Calculated properties

Formula	Space group	System	Theory	Remark	Result
Mo4S2Se5Te	P3m1	neutral Mo-on-Se antisite (site 3 of 5), 36-atom cell	DFT (LDA)	doubtful: the moment doesn't fit the electron count, so bands are partly filled on this k-mesh	cell spin magnetic moment 1.503 μB; maximum local spin moment 0.877 μB
keutschite (AgCu₂AsS₄)	-	neutral S-on-As antisite defect, 40 atoms/cell	r2SCAN+D4	-	cell spin magnetic moment 1 μB; maximum local spin moment 0.110 μB
Ca₃MgO₄	Pmmm	Au substituting for Mg, sublattice concentration 1/4	DFT (r2SCAN)	-	cell spin magnetic moment 1 μB; maximum local spin moment 0.472 μB
nickel chloride	P6₃mc	Al substituting for Ni, sublattice concentration 1/18	MS-PBEl	-	cell spin magnetic moment 33 μB; maximum local spin moment 1.574 μB
MnNiF₆	R3̄	Sn substituting for Mn, sublattice concentration 1/4	DFT-PBEsol	-	cell spin magnetic moment 17 μB; maximum local spin moment 2.597 μB
HfTiPtS6	P3m1	As substituting for S (site 6 of 6), 1 in 24	rVV10	doubtful	cell spin magnetic moment 0.456 μB; maximum local spin moment 0.097 μB
Ru₅Co	P3̄m1	Cu substituting for Co, 25% Cu doping	WC	doubtful	cell spin magnetic moment 3.609 μB
GaAl5N4P2	Cm	neutral Al-on-P antisite (site 2 of 2), 24-atom cell	DFT (r2SCAN)	doubtful	cell spin magnetic moment 0.375 μB; maximum local spin moment 0.063 μB